Calculated properties

TiZrAs (I4/mmm, tetragonal) / RPA on RPBE's orbitals, for r²SCAN+rVV10's lowest face / E_surf (RPA): 1.90 J/m²
CsCl-type RhFe, (211) face / r²SCAN / E_surf: 2.34 J/m²
Cu₂Sc₆O (P2₁/c, monoclinic), (100) face / r²SCAN / WF: 3.52 eV
GaMoGe (P3₂12, trigonal), (112̄0) face / r²SCAN / E_surf: 1.80 J/m²
Na₂Ni(C₃H₂O₃N₃)₄·6H₂O (P1̄, triclinic) / r²SCAN+rVV10 / atomic volume: 8.9 Å³/atom
MgY₄S₂ (Cmcm, orthorhombic) / GGA-PBEsol / shear elastic modulus: 31 GPa / elastic modulus (E): 80 GPa
CuGeAsS (R3m, rhombohedral) / r²SCAN / heat of formation: -0.26 eV atom⁻¹
CdYCsSe₃ (Cmcm, orthorhombic) / DD-RSH-CAM with spin-orbit coupling / offset of the lowest direct gap above the band gap calculated with DD-RSH-CAM: 0.06 eV
OsMg₁₅Si₁₆O₄₈ (Cm, monoclinic), (111̄) face / r²SCAN / E_surf: 0.96 J/m²
Rh₄Fe₃Si (R3̄m, rhombohedral) / r²SCAN / atomic volume: 13.1 Å³/atom
β-Y₂Si₂O₇ (C2/m, monoclinic) / a search for hops corrected in HSE06 (with a learned potential, which alone relaxed some or all structures) / HSE06 migration barrier of interstitial Cu along the lowest-energy path: 0.432 eV
Fe₂ZrSi₂ (Pbcm, orthorhombic) / r²SCAN / shear elastic modulus: 98 GPa / elastic modulus (E): 244 GPa
AgHg2GaS4 (I-42m) / r²SCAN / B_0: 63 GPa
CuS₂ (Pnnm, orthorhombic) / r²SCAN / ρ_calc: 4.32 g cm⁻³ / energy above the lowest-energy combination of other phases: 7 meV/atom / crystal binding energy relative to isolated atoms: 3.44 eV atom⁻¹ / total density of states (TDOS) at E_F: 0.42 per eV per atom [expt.: CuS2 (pyrite type, Pa-3): density 4.24 g/cm³]
ordered BeSn₀.₅Si₀.₅As₂ (I4̄, tetragonal) / HSE06 with spin-orbit coupling / HSE06 band-gap energy (SOC included): 1.20 eV / spin-orbit split-off energy Δ_SO (HSE06): 0.350 eV / HSE06 spin splitting at the valence band maximum: 0.000 meV / HSE06 k-linear spin-splitting coefficient at the VBM: 0.06 eV Å / relative weight of the Rashba component in the HSE06 valence-band-edge spin texture: 0.00 % / HSE06 spin-splitting energy ΔE at the CBM: 0.000 meV
Zr2Ti2Co2In5 (P2/m) / r²SCAN / net magnetic moment μ: 0.00 μB/atom